Ge at the Σ3 (112)[1-10] symmetric tilt grain boundary in bcc Mo, one solute atom per 0.73 nm² by r²SCAN (remark: only its sign was checked against measurements) => Rice-Wang change in the work of separation per solute atom (negative if embrittling) (solute at its most stable site on either fracture surface) -1.69 eV, change in the work of separation per area (solute at its most stable site on either fracture surface) -0.37 J/m²
Ru at the fcc Cu Σ13 (431)[-111] symmetric tilt boundary, one solute atom per 0.98 nm² by PBEsol (remark: only its sign in r2SCAN was checked against measurements) => Rice-Wang change in the work of separation per solute atom (negative if embrittling) (solute left where the cleavage finds it) 0.60 eV